Calculated properties

With HSE06 hybrid DFT, we obtain for hexagonal As1 Au1 Be1 (space group P63mc) (remark: doubtful: it includes the strain energy of another functional's geometry) a ΔHf of -0.06 eV atom⁻¹.

With bond-order (force field), we obtain for Cd5Se3Te2 (space group Imm2) (-0.8% biaxial strain in the (010) plane) a total energy per atom referenced to zero strain of 0.847 meV per atom and an average in-plane stress (tensile positive) of -0.563 GPa.